Computed values

Formula, Symmetry, Functional, Result
Cs3AuSi4, Pmmn, r²SCAN, mean vibrational wavenumber of the Cs sublattice 52 1/cm; mean vibrational wavenumber of the Au sublattice 75 1/cm; mean vibrational wavenumber of the Si sublattice 252 1/cm
cubic SrCaAuBi, F4̄3m, r²SCAN+rVV10, mean vibrational wavenumber of the Sr sublattice 108 1/cm; mean vibrational wavenumber of the Ca sublattice 137 1/cm; mean vibrational wavenumber of the Au sublattice 33 1/cm; mean vibrational wavenumber of the Bi sublattice 70 1/cm
pyrite-type PtP2, Pa-3, r²SCAN, mean vibrational wavenumber of the Pt sublattice 158 1/cm; mean vibrational wavenumber of the P sublattice 375 1/cm
monoclinic molybdenum ditelluride, -, r²SCAN+rVV10, first moment of the normalized phonon density of states 149 1/cm; Θ_D from the first moment of the phonon DOS 287 K; width of the largest phonon bandgap 10 1/cm; ZPE 27.8 meV/atom; isochoric specific heat capacity (298 K) 0.203 J g⁻¹ K⁻¹
Bi3InSn2Se8, C2/m, r²SCAN+rVV10, mean vibrational wavenumber of the Bi sublattice 74 1/cm; mean vibrational wavenumber of the In sublattice 101 1/cm; mean vibrational wavenumber of the Sn sublattice 84 1/cm; mean vibrational wavenumber of the Se sublattice 123 1/cm
hexagonal CrW₃S₈, P6̄m2, r²SCAN+rVV10, first moment of the normalized phonon density of states 283 1/cm; Θ_D from the first moment of the phonon DOS 542 K; width of the largest phonon bandgap 17 1/cm; ZPE 52.6 meV/atom; isochoric specific heat capacity (298 K) 0.294 J g⁻¹ K⁻¹
Gd2GeB2O8, Pbcn, r²SCAN, mean vibrational wavenumber of the Gd sublattice 134 1/cm; mean vibrational wavenumber of the Ge sublattice 309 1/cm; mean vibrational wavenumber of the B sublattice 827 1/cm; mean vibrational wavenumber of the O sublattice 515 1/cm
C15 Laves phase BaPd2, Fd-3m, r²SCAN, mean vibrational wavenumber of the Ba sublattice 87 1/cm; mean vibrational wavenumber of the Pd sublattice 108 1/cm
rhombohedral MnPtF₆, R3̄, r²SCAN+U, mean vibrational wavenumber of the Mn sublattice 204 1/cm; mean vibrational wavenumber of the Pt sublattice 193 1/cm; mean vibrational wavenumber of the F sublattice 317 1/cm
tetragonal phosphonium bromide (PH₄Br), P4/nmm, r²SCAN+rVV10, mean vibrational wavenumber of the P sublattice 265 1/cm; mean vibrational wavenumber of the H sublattice 1289 1/cm; mean vibrational wavenumber of the Br sublattice 77 1/cm
orthorhombic titanium oxydifluoride (TiOF₂), C222₁, r²SCAN+rVV10, mean vibrational wavenumber of the Ti sublattice 346 1/cm; mean vibrational wavenumber of the O sublattice 431 1/cm; mean vibrational wavenumber of the F sublattice 315 1/cm
orthorhombic HgZnSe₂, Pna2₁, r²SCAN+rVV10, mean vibrational wavenumber of the Hg sublattice 60 1/cm; mean vibrational wavenumber of the Zn sublattice 145 1/cm; mean vibrational wavenumber of the Se sublattice 154 1/cm
CaNi(CO3)2, R-3, r²SCAN+U, mean vibrational wavenumber of the Ca sublattice 212 1/cm; mean vibrational wavenumber of the Ni sublattice 215 1/cm; mean vibrational wavenumber of the C sublattice 1016 1/cm; mean vibrational wavenumber of the O sublattice 528 1/cm
monoclinic Cs₂GeSe₄, C2/m, r²SCAN+rVV10, mean vibrational wavenumber of the Cs sublattice 54 1/cm; mean vibrational wavenumber of the Ge sublattice 204 1/cm; mean vibrational wavenumber of the Se sublattice 125 1/cm
In3CrO6, R-3, r²SCAN+U, mean vibrational wavenumber of the In sublattice 176 1/cm; mean vibrational wavenumber of the Cr sublattice 321 1/cm; mean vibrational wavenumber of the O sublattice 442 1/cm
tetragonal Ba₂CrMoO₆, I4/mmm, r²SCAN+U, mean vibrational wavenumber of the Ba sublattice 121 1/cm; mean vibrational wavenumber of the Cr sublattice 285 1/cm; mean vibrational wavenumber of the Mo sublattice 260 1/cm; mean vibrational wavenumber of the O sublattice 402 1/cm
monoclinic Ba₂Cu₂ZrSe₅, C2/m, r²SCAN+rVV10, first moment of the normalized phonon density of states 125 1/cm; Θ_D from the first moment of the phonon DOS 240 K; width of the largest phonon bandgap 0 1/cm; ZPE 23.3 meV/atom; isochoric specific heat capacity (298 K) 0.271 J g⁻¹ K⁻¹
rhombohedral LiYSe₂, R3̄m, r²SCAN, mean vibrational wavenumber of the Li sublattice 177 1/cm; mean vibrational wavenumber of the Y sublattice 143 1/cm; mean vibrational wavenumber of the Se sublattice 133 1/cm
orthorhombic Na₂UTeO₇, Ama2, r²SCAN, mean vibrational wavenumber of the Na sublattice 161 1/cm; mean vibrational wavenumber of the U sublattice 155 1/cm; mean vibrational wavenumber of the Te sublattice 259 1/cm; mean vibrational wavenumber of the O sublattice 425 1/cm
V3MoO6, R3, r²SCAN+U, mean vibrational wavenumber of the V sublattice 280 1/cm; mean vibrational wavenumber of the Mo sublattice 220 1/cm; mean vibrational wavenumber of the O sublattice 438 1/cm
β-indium monoselenide, -, r²SCAN+rVV10, mean vibrational wavenumber of the In sublattice 119 1/cm; mean vibrational wavenumber of the Se sublattice 144 1/cm
InGa7N8, Cm, r²SCAN, mean vibrational wavenumber of the In sublattice 179 1/cm; mean vibrational wavenumber of the Ga sublattice 237 1/cm; mean vibrational wavenumber of the N sublattice 585 1/cm
tetragonal NaBa₂AgO₄, P4/mmm, r²SCAN, mean vibrational wavenumber of the Na sublattice 214 1/cm; mean vibrational wavenumber of the Ag sublattice 194 1/cm; mean vibrational wavenumber of the Ba sublattice 102 1/cm; mean vibrational wavenumber of the O sublattice 338 1/cm
cubic AuIn₂, Fm3̄m, r²SCAN, mean vibrational wavenumber of the Au sublattice 81 1/cm; mean vibrational wavenumber of the In sublattice 102 1/cm
monoclinic PtCr₂O₈, C2/m, r²SCAN+rVV10, mean vibrational wavenumber of the Pt sublattice 190 1/cm; mean vibrational wavenumber of the Cr sublattice 437 1/cm; mean vibrational wavenumber of the O sublattice 468 1/cm
orthorhombic La₃GaO₆, Cmc2₁, r²SCAN, mean vibrational wavenumber of the La sublattice 139 1/cm; mean vibrational wavenumber of the Ga sublattice 244 1/cm; mean vibrational wavenumber of the O sublattice 371 1/cm
orthorhombic PbNi(SeO₃)₂, Cmc2₁, r²SCAN+U, mean vibrational wavenumber of the Pb sublattice 67 1/cm; mean vibrational wavenumber of the Ni sublattice 207 1/cm; mean vibrational wavenumber of the Se sublattice 256 1/cm; mean vibrational wavenumber of the O sublattice 415 1/cm
BaPdRhO6, P312, r²SCAN, first moment of the normalized phonon density of states 350 1/cm; Θ_D from the first moment of the phonon DOS 672 K; width of the largest phonon bandgap 121 1/cm; ZPE 65.1 meV/atom; isochoric specific heat capacity (298 K) 0.388 J g⁻¹ K⁻¹
tetragonal PdCrTiO₆, P4₂nm, r²SCAN, first moment of the normalized phonon density of states 397 1/cm; Θ_D from the first moment of the phonon DOS 762 K; width of the largest phonon bandgap 29 1/cm; ZPE 73.9 meV/atom; isochoric specific heat capacity (298 K) 0.542 J g⁻¹ K⁻¹
trigonal cesium hexafluorostannate (Cs₂SnF₆), P3̄m1, r²SCAN, mean vibrational wavenumber of the Cs sublattice 63 1/cm; mean vibrational wavenumber of the Sn sublattice 214 1/cm; mean vibrational wavenumber of the F sublattice 270 1/cm
Mn2Fe(PO4)3, C2/c, r²SCAN+U, mean vibrational wavenumber of the Mn sublattice 285 1/cm; mean vibrational wavenumber of the Fe sublattice 198 1/cm; mean vibrational wavenumber of the P sublattice 635 1/cm; mean vibrational wavenumber of the O sublattice 501 1/cm
CaB6, Pm-3m, r²SCAN, mean vibrational wavenumber of the Ca sublattice 127 1/cm; mean vibrational wavenumber of the B sublattice 704 1/cm